Relaxed structures from a DFT study of an As dangling bond (backed by one Al, one Ga and one In) near the interface of Al2O3 on As-terminated In0.5Ga0.5As(001)

They can include metastable forms and reference structures, such as a clean host or a free molecule. Learned potentials proposed many of the starting structures, and made any amorphous part.

A reaction's end (Al58As56Ga24H5In24O82, net moment 1 μB), relaxed in r2SCAN:
249
Lattice="11.849 0 0 0 11.7451 0 -0.5169 -0.4714 31.2563" pbc="T T T"
As 8.346 7.844 0.212
As 0.993 0.719 0.264
As 7.909 1.999 0.256
As 3.645 4.045 0.326
As 10.681 4.798 0.401
As 0.742 6.412 0.52
H 5.724 6.685 0.602
As 9.807 9.765 0.638
As 3.978 9.849 0.657
In 5.914 8.313 1.499
In 11.762 2.706 1.592
In 5.753 3.117 1.712
Ga 8.497 11.677 1.747
Ga 9.094 5.996 1.833
Ga 2.693 11.649 1.774
In 11.794 8.557 1.9
Ga 2.564 5.47 2.06
As 10.031 1.347 3.123
As 4.193 1.404 3.11
As 7.46 4.491 3.127
As 4.021 7.176 3.179
As 7.218 10.03 3.161
As 1.461 10.121 3.314
As 1.272 4.004 3.462
As 10.188 7.308 3.538
Ga 8.685 2.835 4.599
In 5.684 11.584 4.628
In 5.702 5.767 4.657
In 11.592 11.607 4.653
Ga 2.844 2.709 4.774
Ga 2.778 8.615 4.76
Ga 8.659 8.756 4.771
In 11.662 5.644 4.881
As 7.315 1.333 6.073
As 1.415 1.248 6.171
As 4.18 4.242 6.177
As 9.983 4.201 6.229
As 1.421 7.176 6.241
As 7.287 7.227 6.17
As 4.135 10.129 6.176
As 10.052 10.175 6.212
Ga 8.677 -0.089 7.609
In 5.759 2.758 7.64
In 11.675 2.752 7.63
Ga 2.799 5.702 7.645
Ga 8.633 5.736 7.64
In 5.73 8.688 7.678
In 11.638 8.656 7.671
Ga 2.76 11.554 7.663
As 4.138 1.299 9.11
As 10.053 1.318 9.097
As 1.407 4.255 9.089
As 7.302 4.269 9.127
As 4.135 7.173 9.104
As 10.012 7.19 9.116
As 1.402 10.11 9.141
As 7.341 10.183 9.103
Ga 8.713 2.809 10.541
In 5.751 -0.136 10.618
In 11.645 -0.144 10.579
Ga 2.774 2.792 10.55
In 5.688 5.72 10.612
In 11.614 5.692 10.559
Ga 2.764 8.605 10.574
Ga 8.679 8.703 10.584
As 1.379 1.375 12.011
As 7.361 1.399 12.04
As 1.353 7.154 12.023
As 7.293 7.219 12.03
As 4.176 10.045 12.008
As 4.109 4.226 12.084
As 10.066 4.198 12.065
As 10.067 10.153 12.068
Ga 2.786 -0.165 13.318
Ga 8.652 5.706 13.419
Ga 8.754 -0.026 13.499
Ga 2.659 5.66 13.503
In -0.196 8.645 13.527
In -0.174 2.784 13.62
In 5.789 2.834 13.577
In 5.742 8.635 13.618
As 4.131 1.238 14.801
As 1.419 10.244 14.832
As 3.994 7.108 14.949
As 9.96 7.134 14.888
As 7.407 10.268 14.906
As 7.312 4.417 15.069
As 10.12 1.333 15.16
As 1.378 4.241 15.16
Ga 8.776 8.777 16.328
Ga 2.841 8.854 16.288
In 5.616 -0.208 16.382
Ga 2.775 2.514 16.421
Ga 8.692 2.926 16.475
In 11.518 5.783 16.496
In -0.098 -0.239 16.634
In 5.51 5.716 16.59
As 0.747 7.971 17.516
As 6.575 7.971 17.515
H 8.416 0.321 17.739
As 2.117 0.577 17.795
As 7.312 1.361 17.77
As 4.556 3.507 17.763
As 10.633 9.459 17.944
As 4.66 9.598 17.878
As 9.974 4.513 18.248
H 1.073 7.679 18.967
Al 3.002 3.97 19.436
O 9.609 -0.225 19.737
O 1.401 4.683 19.743
O 6.877 5.907 19.823
Al -0.172 3.765 19.855
Al 6.918 7.859 19.907
O -0.004 1.979 19.959
Al 8.63 5.722 19.976
Al 1.574 1.078 20.082
Al 7.465 1.761 20.194
O 6.944 9.633 20.177
O 4.528 0.381 20.305
O 8.771 7.498 20.398
Al 10.403 1.069 20.495
O 9.133 2.35 20.522
Al 8.336 10.685 20.511
O 2.741 2.52 20.65
O 3.818 5.183 20.551
Al 5.629 10.843 20.61
Al 4.503 1.995 20.749
O 6.105 2.82 20.705
Al 5.473 5.764 20.874
O 7.131 0.183 20.951
Al 2.127 5.863 21.031
O 5.454 7.533 21.08
O 1.145 -0.093 21.286
O 2.634 7.54 21.395
O 11.142 3.883 21.582
O 8.738 4.975 21.608
O 0.384 6.413 21.585
Al 9.851 8.261 21.652
O -0.3 8.919 21.832
O 9.133 9.888 21.875
Al 9.334 3.34 22.017
Al 4.143 8.339 22
O 4.735 10.056 21.999
O 10.502 0.757 22.275
O 6.236 5.151 22.403
Al 1.083 7.877 22.374
Al 0.66 10.424 22.367
O 4.417 2.679 22.488
Al 6.18 3.351 22.462
O 1.983 4.785 22.491
O 7.796 2.571 22.648
Al 0.181 5.01 22.613
Al 2.714 3.219 22.731
Al 7.922 5.918 22.925
O 9.305 7.174 22.98
O 1.944 9.419 23.023
Al 9.745 10.874 23.209
Al 11.414 1.864 23.333
O 1.242 2.439 23.296
Al 4.799 10.996 23.561
O 5.894 0.763 23.737
O 10.101 3.018 23.675
O 4.108 7.731 23.705
O 11.418 10.744 23.816
O 8.482 0.047 24.009
Al 7.472 1.5 24.018
O 3.537 0.526 24.101
O 1.232 7.325 24.073
O 7.105 7.098 24.2
O 6.116 3.164 24.314
O 11.439 5.186 24.298
O 6.145 10.028 24.347
Al 4.638 1.953 24.429
O 8.305 4.872 24.396
O 9.072 9.457 24.519
O 3.231 3.311 24.602
Al 8.826 7.735 24.611
Al 2.588 8.58 24.553
Al 5.412 7.198 24.761
O 3.776 9.979 24.833
Al 9.957 4.313 24.902
Al 7.726 10.463 24.944
O -0.029 1.41 25.007
Al 6.684 4.619 25.136
Al 1.53 2.4 25.195
O 5.133 5.496 25.259
Al 0.817 6.092 25.287
Al -0.127 -0.276 25.396
Al 3.026 -0.29 25.659
O 7.891 1.673 25.817
Al 3.612 4.631 25.788
O 2.478 5.909 25.888
O 9.587 6.965 25.94
O 1.359 10.755 25.945
Al 5.335 9.862 25.966
O 0.979 3.695 26.218
O 2.468 1.313 26.26
O 4.944 1.968 26.256
O 5.367 8.108 26.292
O 2.247 8.458 26.321
O 9.858 3.462 26.448
O 10.321 0.043 26.48
Al 9.525 1.67 26.6
O 7.123 10.269 26.578
Al 6.55 2.321 26.791
O 6.8 4.089 26.788
O 0.312 6.726 26.864
O 4.419 11.103 26.868
Al 10.601 7.547 27.229
O 11.158 9.25 27.259
Al 1.144 9.563 27.347
O 3.523 3.868 27.434
Al 2.144 6.981 27.43
Al 3.501 2.042 27.523
Al 1.105 3.655 27.955
Al 5.231 7.62 28.015
Al 10.624 10.819 27.984
O 3.842 6.554 28.13
Al 7.707 10.002 28.239
Al 9.696 3.704 28.306
O 8.433 8.444 28.312
O 9.371 1.929 28.37
Al 6.743 4.825 28.401
O 0.457 11.129 28.395
O 6.885 2.015 28.459
O 6.581 6.567 28.461
O 1.843 2.118 28.579
O 1.688 5.294 28.649
Al 4.752 11.205 28.631
O 11.362 4.088 28.681
O 1.769 8.427 28.677
O 9.051 11.107 28.719
O 8.467 4.905 28.773
O 10.385 6.74 28.819
O 4.697 9.136 28.78
O 4.441 1.31 28.881
Al 3.636 4.969 28.92
O 6.547 11.144 28.995
Al 8.483 6.854 29.089
Al 7.993 0.794 29.217
O 2.963 11.014 29.163
Al 1.561 0.464 29.345
O 5.386 4.068 29.253
Al -0.057 5.709 29.357
Al 3.057 9.258 29.562
Al 5.631 2.321 29.732
H 9.764 9.559 30.491
O 3.541 5.251 30.688
H 4.331 5.729 31.194

A reaction's end (Al58As56Ga24H5In24O82, net moment 1 μB), relaxed in r2SCAN:
249
Lattice="11.849 0 0 0 11.7451 0 -0.5169 -0.4714 31.2563" pbc="T T T"
H 5.311 11.17 0.019
As 3.601 3.543 0.159
As 7.924 1.958 0.299
As 8.162 7.583 0.261
As 1.96 1.624 0.385
As 10.634 4.687 0.378
As 0.707 6.32 0.444
As 4.322 10.138 0.548
As 9.626 9.58 0.63
In 5.723 2.863 1.697
Ga 2.684 5.333 1.696
In 6 8.463 1.718
Ga 8.547 11.654 1.677
In 11.749 2.78 1.768
In 11.747 8.463 1.798
Ga 9.057 5.827 1.865
Ga 2.939 11.676 1.909
As 4.168 6.99 2.986
As 10.132 1.214 3.124
As 7.437 4.324 3.098
As 1.501 10.07 3.139
As 4.362 1.299 3.348
As 7.383 10.08 3.272
As 1.469 4.073 3.419
As 10.218 7.204 3.503
Ga 8.776 2.762 4.578
In 5.788 5.684 4.637
Ga 2.9 8.555 4.569
In 11.732 11.525 4.652
Ga 2.919 2.695 4.807
Ga 8.772 8.68 4.802
In 5.838 11.495 4.827
In -0.076 5.62 4.856
As 7.457 1.311 6.147
As 1.495 1.207 6.173
As 4.263 4.219 6.198
As 10.079 4.163 6.189
As 1.55 7.174 6.162
As 7.354 7.166 6.158
As 4.175 10.013 6.164
As 10.167 10.122 6.217
In -0.11 2.711 7.622
Ga 2.873 5.689 7.631
Ga 8.726 5.691 7.622
Ga 8.797 11.603 7.643
In 5.847 2.735 7.665
In -0.087 8.609 7.658
In 5.796 8.614 7.682
Ga 2.842 11.502 7.657
As 4.216 1.257 9.104
As 10.145 1.285 9.123
As 1.475 4.229 9.066
As 7.392 4.248 9.136
As 4.199 7.13 9.124
As 10.103 7.154 9.092
As 7.412 10.132 9.09
As 1.484 10.076 9.151
Ga 2.842 2.765 10.536
Ga 8.783 2.776 10.554
In -0.167 5.653 10.553
In 5.761 5.681 10.625
Ga 2.836 8.575 10.591
Ga 8.759 8.665 10.572
In -0.121 11.564 10.6
In 5.829 11.569 10.612
As 1.448 1.358 12.013
As 7.418 1.369 12.042
As 1.41 7.123 12.024
As 7.362 7.196 12.027
As 4.244 10.023 12.015
As 4.166 4.194 12.086
As 10.129 4.175 12.071
As 10.125 10.125 12.07
Ga 2.848 -0.185 13.322
Ga 8.706 5.682 13.423
Ga 8.812 -0.049 13.503
Ga 2.713 5.633 13.506
In -0.14 8.615 13.528
In -0.119 2.756 13.626
In 5.841 2.803 13.58
In 5.806 8.609 13.621
As 4.176 1.222 14.812
As 1.464 10.229 14.825
As 4.044 7.09 14.944
As 10.008 7.116 14.892
As 7.459 10.25 14.91
As 7.351 4.401 15.067
As 10.16 1.319 15.169
As 1.422 4.221 15.166
Ga 2.882 8.837 16.278
Ga 8.824 8.76 16.336
In 5.664 -0.225 16.382
Ga 2.811 2.494 16.431
Ga 8.725 2.919 16.48
In 11.555 5.761 16.506
In 5.549 5.701 16.595
In -0.056 11.488 16.63
As 0.792 7.952 17.513
As 6.61 7.962 17.517
H 8.437 0.327 17.764
As 2.142 0.563 17.808
As 7.33 1.364 17.774
As 4.569 3.509 17.783
As 10.68 9.442 17.948
As 4.689 9.587 17.869
As 9.972 4.519 18.253
H 1.127 7.671 18.964
Al 2.991 3.978 19.436
O 9.603 -0.244 19.743
O 1.384 4.685 19.738
O 6.865 5.913 19.835
Al -0.184 3.758 19.856
Al 6.905 7.863 19.914
O -0.017 1.972 19.956
Al 8.62 5.73 19.984
Al 1.567 1.079 20.088
Al 7.447 1.763 20.2
O 6.928 9.635 20.189
O 4.513 0.389 20.313
O 8.758 7.506 20.408
Al 10.393 1.056 20.496
O 9.12 2.338 20.528
Al 8.319 10.688 20.524
O 2.727 2.528 20.638
O 3.795 5.196 20.554
Al 5.612 10.847 20.614
O 6.089 2.823 20.709
Al 4.483 2.004 20.753
Al 5.453 5.771 20.877
O 7.114 0.186 20.954
Al 2.098 5.877 21.021
O 5.427 7.54 21.076
O 1.138 -0.083 21.302
O 2.6 7.556 21.387
O 11.123 3.88 21.58
O 8.727 4.979 21.616
O 0.347 6.429 21.567
Al 9.831 8.274 21.662
O -0.328 8.941 21.837
O 9.107 9.897 21.894
Al 9.314 3.337 22.014
Al 4.112 8.347 21.991
O 4.705 10.062 21.997
O 10.5 0.739 22.277
O 6.218 5.157 22.404
Al 1.049 7.889 22.368
Al 0.632 10.44 22.383
O 4.392 2.7 22.49
Al 6.161 3.359 22.463
O 1.949 4.81 22.487
Al 0.143 5.03 22.601
O 7.775 2.577 22.652
Al 2.699 3.258 22.749
Al 7.908 5.924 22.931
O 9.293 7.185 22.991
O 1.911 9.425 23.031
Al 9.722 10.882 23.233
Al 11.404 1.861 23.326
O 1.225 2.464 23.292
Al 4.76 11.01 23.556
O 5.86 0.778 23.742
O 10.077 3 23.669
O 4.073 7.732 23.694
O 11.401 10.747 23.853
O 8.465 0.082 24.026
Al 7.431 1.525 24.039
O 3.506 0.537 24.098
O 1.176 7.329 24.064
O 7.081 7.117 24.166
O 6.105 3.162 24.315
O 11.375 5.199 24.279
O 6.114 10.054 24.337
Al 4.606 1.971 24.437
O 8.282 4.879 24.411
Al 2.552 8.569 24.549
O 9.037 9.49 24.518
O 3.215 3.345 24.609
Al 8.784 7.767 24.605
Al 5.39 7.195 24.73
O 3.726 9.984 24.834
Al 9.928 4.284 24.894
Al 7.69 10.495 24.945
O -0.036 1.416 24.999
Al 6.661 4.612 25.149
Al 1.502 2.434 25.182
O 5.119 5.501 25.252
Al 0.764 6.079 25.273
Al -0.151 -0.255 25.428
Al 2.995 -0.272 25.661
Al 3.59 4.668 25.823
O 2.43 5.927 25.834
O 7.828 1.657 25.864
Al 5.306 9.869 25.949
O 9.508 7.043 25.974
O 1.319 10.813 26.069
O 2.45 1.347 26.231
O 0.933 3.751 26.175
O 5.366 8.119 26.242
O 4.906 2.014 26.268
O 2.183 8.475 26.318
O 9.823 3.451 26.448
O 10.312 0.072 26.524
Al 9.466 1.673 26.631
O 7.092 10.279 26.577
Al 6.503 2.325 26.849
O 6.768 4.084 26.8
O 4.415 11.141 26.827
O 0.262 6.73 26.857
Al 10.573 7.577 27.226
O 11.137 9.28 27.315
Al 2.128 6.969 27.394
Al 1.127 9.558 27.396
Al 3.454 2.095 27.503
O 3.428 3.906 27.469
Al 1.126 3.723 27.913
O 3.838 6.53 27.94
Al 5.215 7.596 27.947
Al 10.566 10.845 28.035
Al 9.676 3.717 28.315
Al 7.637 10.041 28.252
O 9.288 1.956 28.39
Al 6.702 4.807 28.414
O 6.572 6.555 28.394
O 8.329 8.483 28.411
O 1.765 2.131 28.504
O 6.782 2.095 28.548
O 11.351 4.131 28.635
O 1.661 5.38 28.635
O 0.343 11.158 28.601
Al 4.711 11.251 28.583
O 1.769 8.411 28.701
O 4.707 9.121 28.71
O 8.983 11.139 28.741
O 8.435 4.908 28.774
O 10.315 6.774 28.811
O 4.358 1.322 28.862
Al 3.611 5.096 29.035
Al 8.396 6.843 29.045
O 2.908 10.974 29.042
O 6.484 11.204 28.976
Al 7.902 0.833 29.244
Al 1.586 0.494 29.27
O 5.312 4.154 29.293
Al -0.084 5.762 29.285
Al 3.104 9.231 29.516
Al 5.454 2.402 29.798
H 9.494 9.309 30.441
O 3.657 6.017 30.543
H 4.37 5.792 31.144

A reaction's end (Al58As56Ga24H5In24O82, net moment 1 μB), relaxed in r2SCAN:
249
Lattice="11.849 0 0 0 11.7451 0 -0.5169 -0.4714 31.2563" pbc="T T T"
As 0.919 0.716 0.224
As 8.517 7.717 0.151
As 8.278 1.929 0.308
As 4.162 5.119 0.273
As 10.539 4.707 0.404
As 0.542 6.391 0.482
O 5.558 6.354 0.551
As 3.255 9.32 0.598
As 9.839 9.749 0.601
H 6.233 5.881 1.068
In 5.639 2.833 1.288
In 11.713 2.66 1.61
Ga 2.603 11.461 1.661
Ga 8.607 11.677 1.713
Ga 2.502 5.757 1.948
In 11.776 8.536 1.911
In 5.335 8.63 1.878
Ga 9.024 5.714 2.023
As 4.132 1.298 2.952
As 7.239 4.255 3.019
As 7.243 10.038 3.099
As 10.072 1.285 3.219
As 1.374 4.052 3.293
As 1.366 10.108 3.386
As 3.951 7.096 3.466
As 10.132 7.242 3.514
Ga 2.842 2.666 4.649
Ga 8.63 2.751 4.589
In 5.655 11.59 4.555
In 5.702 5.597 4.713
In 11.69 5.578 4.801
Ga 8.599 8.67 4.76
In 11.571 11.563 4.782
Ga 2.678 8.65 4.868
As 7.262 1.281 6.078
As 1.427 1.265 6.158
As 4.119 4.136 6.188
As 9.96 4.178 6.16
As 7.242 7.158 6.163
As 9.97 10.101 6.227
As 4.128 10.153 6.174
As 1.347 7.127 6.269
In 11.637 2.734 7.599
Ga 2.754 5.647 7.638
Ga 8.632 5.7 7.62
Ga 8.622 11.6 7.617
In 5.719 2.7 7.66
In 11.575 8.609 7.696
In 5.687 8.652 7.656
Ga 2.755 11.569 7.664
As 10.025 1.282 9.069
As 1.364 4.215 9.093
As 7.287 4.233 9.102
As 4.099 7.132 9.083
As 9.971 7.141 9.141
As 1.378 10.089 9.108
As 7.293 10.131 9.11
As 4.117 1.264 9.155
Ga 8.694 2.776 10.525
Ga 2.742 2.768 10.561
In 5.673 5.691 10.589
In 11.592 5.659 10.573
Ga 2.734 8.579 10.553
Ga 8.643 8.668 10.594
In 5.729 11.564 10.641
In 11.625 11.575 10.559
As 1.35 1.343 12.01
As 7.346 1.371 12.034
As 1.335 7.133 12.018
As 7.26 7.185 12.033
As 4.142 10.004 12.011
As 4.093 4.208 12.075
As 10.041 4.16 12.064
As 10.047 10.13 12.055
Ga 2.763 -0.193 13.318
Ga 8.633 5.677 13.413
Ga 8.742 -0.047 13.493
Ga 2.648 5.642 13.499
In -0.212 8.628 13.519
In -0.191 2.756 13.621
In 5.775 2.813 13.567
In 5.715 8.606 13.623
As 4.117 1.217 14.791
As 1.399 10.223 14.834
As 9.945 7.113 14.874
As 7.389 10.247 14.894
As 3.973 7.082 14.959
As 7.299 4.393 15.066
As 10.107 1.309 15.162
As 1.367 4.22 15.152
Ga 2.827 8.839 16.29
Ga 8.76 8.756 16.313
In 5.607 -0.223 16.376
Ga 2.769 2.494 16.416
Ga 8.684 2.907 16.472
In 11.51 5.77 16.482
In 5.507 5.698 16.591
In -0.108 11.49 16.64
As 0.73 7.956 17.516
As 6.565 7.96 17.509
H 8.409 0.303 17.737
As 2.115 0.557 17.791
As 7.306 1.345 17.772
As 4.559 3.485 17.754
As 10.612 9.44 17.933
As 4.648 9.585 17.871
As 9.981 4.508 18.247
H 1.042 7.652 18.968
Al 3.022 3.977 19.43
O 9.636 -0.205 19.73
O 1.424 4.696 19.736
Al -0.151 3.781 19.85
O 6.9 5.918 19.817
Al 6.941 7.873 19.897
O 0.019 1.996 19.953
Al 8.652 5.733 19.974
Al 1.593 1.09 20.077
Al 7.486 1.77 20.191
O 6.967 9.652 20.159
O 4.561 0.395 20.297
O 8.791 7.513 20.39
Al 10.425 1.09 20.49
O 9.151 2.367 20.516
O 3.844 5.196 20.535
Al 8.363 10.7 20.499
O 2.764 2.527 20.638
Al 5.66 10.861 20.615
Al 4.526 2.01 20.738
O 6.13 2.834 20.698
Al 5.497 5.779 20.867
O 7.161 0.194 20.959
Al 2.158 5.878 21.02
O 5.483 7.548 21.074
O 1.164 -0.076 21.285
O 2.666 7.554 21.389
O 11.169 3.896 21.58
O 8.761 4.991 21.608
O 0.415 6.425 21.575
Al 9.873 8.28 21.643
O -0.275 8.927 21.824
O 9.159 9.908 21.867
Al 9.355 3.354 22.013
Al 4.175 8.354 21.995
O 4.762 10.074 21.997
O 10.524 0.785 22.27
O 6.257 5.168 22.398
Al 1.112 7.888 22.366
Al 0.678 10.435 22.359
O 4.442 2.697 22.481
Al 6.204 3.368 22.453
O 2.02 4.803 22.484
O 7.818 2.587 22.648
Al 0.215 5.024 22.606
Al 2.748 3.24 22.738
Al 7.941 5.937 22.923
O 9.324 7.195 22.971
O 1.966 9.432 23.012
Al 9.76 10.903 23.203
Al 11.442 1.891 23.324
O 1.271 2.471 23.299
Al 4.822 11.015 23.561
O 10.124 3.04 23.669
O 4.143 7.749 23.702
O 5.917 0.777 23.75
O 11.436 10.762 23.801
O 8.505 0.081 24.011
Al 7.487 1.532 24.033
O 3.56 0.558 24.107
O 1.277 7.325 24.061
O 7.128 7.124 24.196
O 6.143 3.176 24.305
O -0.369 5.2 24.294
O 6.167 10.037 24.34
Al 4.67 1.973 24.442
O 8.327 4.892 24.396
Al 2.623 8.6 24.533
O 9.087 9.487 24.512
O 3.265 3.332 24.612
Al 8.843 7.765 24.597
Al 5.439 7.216 24.77
O 3.802 10.008 24.822
Al 9.987 4.34 24.889
Al 7.741 10.493 24.936
O 0.002 1.433 24.998
Al 6.714 4.618 25.142
Al 1.557 2.424 25.2
O 5.173 5.51 25.272
Al 0.873 6.094 25.282
Al -0.099 -0.256 25.377
Al 3.052 -0.262 25.657
O 7.9 1.685 25.843
Al 3.654 4.644 25.809
O 2.532 5.933 25.904
O 9.619 6.992 25.916
O 1.391 10.777 25.912
Al 5.352 9.883 25.964
O 1.012 3.724 26.226
O 2.488 1.338 26.278
O 4.979 1.996 26.272
O 5.375 8.127 26.303
O 2.285 8.478 26.289
O 9.893 3.48 26.426
O 10.354 0.064 26.459
Al 9.554 1.687 26.581
O 7.128 10.313 26.569
O 6.828 4.089 26.792
Al 6.578 2.322 26.858
O 0.358 6.739 26.853
O 4.43 11.119 26.873
Al 10.658 7.58 27.175
O 11.199 9.281 27.217
Al 1.186 9.589 27.313
Al 2.194 7.022 27.428
Al 3.526 2.07 27.532
O 3.529 3.893 27.457
Al 1.142 3.686 27.967
Al 5.256 7.65 28.037
Al 10.667 10.843 27.963
O 3.871 6.572 28.2
Al 7.728 10.055 28.222
O 9.41 1.954 28.343
Al 9.729 3.725 28.276
O 8.437 8.492 28.284
Al 6.775 4.859 28.386
O 6.629 6.603 28.435
O 0.509 11.152 28.358
O 6.924 2.078 28.549
O 1.881 2.159 28.626
O 1.81 8.47 28.626
Al 4.783 11.24 28.637
O -0.464 4.128 28.677
O 8.511 4.943 28.713
O 1.709 5.335 28.678
O 9.093 11.128 28.687
O 10.41 6.788 28.761
O 4.739 9.173 28.802
O 4.482 1.351 28.867
Al 3.649 4.97 28.98
Al 8.524 6.879 28.984
O 6.579 11.194 28.996
Al 8.074 0.825 29.243
O 5.41 4.141 29.241
O 3.014 11.054 29.21
Al -0.036 5.766 29.306
Al 1.584 0.475 29.356
Al 3.088 9.286 29.575
Al 5.62 2.385 29.78
H 9.802 9.543 30.457
H 6.668 7.956 31.199

A reaction's end (Al58As56Ga24H5In24O82, net moment 1 μB), relaxed in r2SCAN:
249
Lattice="11.849 0 0 0 11.7451 0 -0.5169 -0.4714 31.2563" pbc="T T T"
H 4.459 5.977 0.137
As 3.643 3.517 0.202
As 8.001 1.913 0.332
As 8.172 7.631 0.26
As 1.922 1.554 0.37
As 10.643 4.683 0.369
As 0.732 6.302 0.487
As 3.642 9.445 0.575
As 9.673 9.575 0.647
In 5.906 8.608 1.569
In 11.722 2.717 1.723
In 5.771 2.767 1.692
Ga 8.56 11.619 1.716
Ga 2.693 5.282 1.849
In 11.78 8.442 1.849
Ga 2.922 11.482 1.758
Ga 9.041 5.815 1.854
As 4.229 6.975 3.03
As 7.435 4.287 3.099
As 4.322 1.169 3.242
As 10.137 1.18 3.155
As 7.343 10.049 3.247
As 1.462 10.063 3.215
As 1.418 3.978 3.436
As 10.203 7.166 3.502
Ga 8.763 2.729 4.578
Ga 2.89 8.513 4.569
In 5.783 5.622 4.659
In 11.699 11.484 4.716
Ga 2.922 2.588 4.76
Ga 8.732 8.628 4.782
In 5.808 11.47 4.806
In 11.755 5.581 4.863
As 7.433 1.274 6.138
As 1.49 1.169 6.191
As 4.24 4.133 6.177
As 10.066 4.123 6.196
As 1.539 7.131 6.161
As 7.339 7.119 6.168
As 4.167 9.977 6.166
As 10.11 10.067 6.227
In -0.117 2.679 7.629
Ga 2.86 5.628 7.611
Ga 8.716 5.655 7.629
In -0.109 8.566 7.648
Ga 8.761 11.564 7.646
In 5.83 2.689 7.666
In 5.78 8.577 7.681
Ga 2.836 11.458 7.661
As 4.203 1.215 9.114
As 10.126 1.248 9.115
As 1.463 4.195 9.074
As 7.374 4.21 9.132
As 4.18 7.082 9.11
As 10.092 7.118 9.1
As 1.464 10.034 9.145
As 7.386 10.096 9.1
Ga 2.83 2.729 10.537
Ga 8.771 2.743 10.547
In -0.176 5.622 10.56
In 5.747 5.649 10.618
Ga 2.82 8.532 10.58
Ga 8.743 8.633 10.571
In -0.135 11.531 10.59
In 5.812 11.533 10.625
As 1.432 1.325 12.011
As 7.406 1.342 12.042
As 1.399 7.094 12.03
As 7.344 7.166 12.024
As 4.222 9.985 12.016
As 10.115 4.143 12.071
As 4.153 4.165 12.084
As 10.112 10.097 12.066
Ga 2.832 11.531 13.32
Ga 8.695 5.657 13.417
Ga 8.802 -0.073 13.498
Ga 2.705 5.603 13.508
In -0.15 8.595 13.524
In -0.128 2.729 13.624
In 5.83 2.779 13.576
In 5.791 8.579 13.621
As 4.162 1.2 14.808
As 1.448 10.208 14.83
As 9.996 7.096 14.883
As 7.447 10.228 14.902
As 4.032 7.059 14.952
As 7.339 4.38 15.064
As 10.151 1.296 15.168
As 1.411 4.196 15.168
Ga 8.813 8.741 16.326
Ga 2.87 8.816 16.275
In 5.656 -0.244 16.373
Ga 2.797 2.466 16.432
Ga 8.718 2.902 16.473
In 11.546 5.749 16.497
In 5.548 5.68 16.603
In -0.069 11.47 16.637
As 0.776 7.938 17.514
As 6.598 7.954 17.508
H 8.43 0.313 17.759
As 2.132 0.544 17.817
As 7.324 1.35 17.766
As 4.557 3.48 17.792
As 10.661 9.423 17.947
As 4.673 9.575 17.862
As 9.959 4.526 18.248
H 1.106 7.65 18.965
Al 2.982 4.004 19.426
O 9.612 -0.219 19.735
O 1.379 4.711 19.724
Al -0.19 3.784 19.849
O 6.865 5.934 19.825
O -0.015 1.999 19.949
Al 6.906 7.89 19.902
Al 8.618 5.753 19.978
Al 1.561 1.099 20.087
Al 7.456 1.784 20.185
O 6.931 9.666 20.166
O 4.53 0.427 20.287
O 8.752 7.531 20.407
Al 10.393 1.085 20.489
O 9.122 2.367 20.517
O 3.795 5.225 20.533
Al 8.324 10.713 20.512
Al 5.619 10.881 20.6
Al 4.5 2.05 20.703
O 2.718 2.556 20.651
O 6.113 2.861 20.687
Al 5.454 5.799 20.866
O 7.123 0.212 20.951
Al 2.097 5.907 21.006
O 5.431 7.569 21.061
O 1.127 -0.058 21.301
O 2.601 7.585 21.375
O 11.125 3.904 21.576
O 8.729 5.008 21.612
O 0.348 6.454 21.553
Al 9.827 8.303 21.658
O -0.333 8.963 21.838
O 9.105 9.928 21.89
Al 9.312 3.365 22.006
Al 4.117 8.378 21.969
O 4.707 10.096 21.977
O 10.489 0.779 22.271
Al 6.17 3.391 22.444
O 6.221 5.191 22.394
Al 1.047 7.908 22.363
Al 0.621 10.463 22.379
O 4.41 2.731 22.457
O 1.954 4.829 22.464
O 7.778 2.603 22.647
Al 0.15 5.058 22.593
Al 2.699 3.262 22.678
Al 7.91 5.959 22.924
O 9.3 7.213 22.989
O 1.9 9.446 23.022
Al 9.713 10.92 23.228
Al 11.398 1.904 23.311
O 1.224 2.493 23.266
Al 4.765 11.043 23.538
O 5.864 0.805 23.737
O 10.071 3.038 23.662
O 4.084 7.769 23.673
O 11.395 10.793 23.843
O 8.463 0.118 24.036
Al 7.427 1.562 24.044
O 3.506 0.579 24.064
O 1.202 7.322 24.051
O 7.091 7.158 24.165
O 6.107 3.197 24.297
O 11.387 5.224 24.274
O 6.112 10.077 24.324
Al 4.612 2.006 24.411
O 8.282 4.916 24.406
Al 2.561 8.598 24.519
O 9.038 9.521 24.513
O 3.217 3.381 24.567
Al 8.799 7.796 24.605
Al 5.399 7.238 24.716
O 3.727 10.026 24.805
Al 9.93 4.324 24.884
Al 7.685 10.52 24.938
O -0.04 1.481 24.992
Al 1.509 2.491 25.146
Al 6.665 4.641 25.14
O 5.13 5.54 25.229
Al 0.8 6.071 25.28
Al -0.155 -0.193 25.411
Al 2.992 -0.224 25.624
Al 3.603 4.7 25.763
O 7.812 1.698 25.877
O 2.48 5.991 25.852
Al 5.294 9.907 25.935
O 9.534 7.067 25.968
O 1.319 10.872 26.032
O 0.961 3.833 26.144
O 2.45 1.402 26.194
O 4.915 2.051 26.245
O 5.336 8.153 26.235
O 2.176 8.538 26.27
O 9.821 3.491 26.439
O 10.309 0.12 26.509
Al 9.456 1.714 26.625
O 7.081 10.301 26.567
O 6.755 4.13 26.799
O 4.406 11.196 26.796
Al 6.494 2.369 26.875
O 0.298 6.75 26.86
Al 10.604 7.597 27.221
O 11.133 9.313 27.286
O 3.471 3.953 27.413
Al 2.142 7.073 27.37
Al 1.117 9.623 27.355
Al 3.459 2.137 27.463
Al 1.092 3.754 27.896
O 3.814 6.628 28.047
Al 5.22 7.676 27.957
Al 10.565 10.878 28.012
Al 7.639 10.093 28.244
Al 9.655 3.764 28.307
O 9.271 2.004 28.381
Al 6.691 4.865 28.41
O 6.559 6.613 28.396
O 8.321 8.533 28.417
O 1.767 2.183 28.47
O 0.358 11.195 28.542
O 6.775 2.199 28.595
O 11.335 4.174 28.613
O 1.781 8.492 28.636
Al 4.719 11.312 28.551
O 1.686 5.353 28.679
O 4.719 9.224 28.684
O 8.989 11.185 28.727
O 4.369 1.391 28.822
O 8.424 4.963 28.769
O 10.335 6.812 28.815
Al 3.588 5.077 28.938
O 6.493 11.29 28.938
O 2.933 11.068 29.046
Al 8.401 6.899 29.061
Al 1.578 0.543 29.249
Al 7.894 0.885 29.247
O 5.269 4.243 29.286
Al -0.089 5.777 29.325
Al 3.097 9.336 29.507
Al 5.403 2.478 29.814
H 9.533 9.338 30.461
O 3.79 6.032 30.585
H 3.248 6.811 30.878
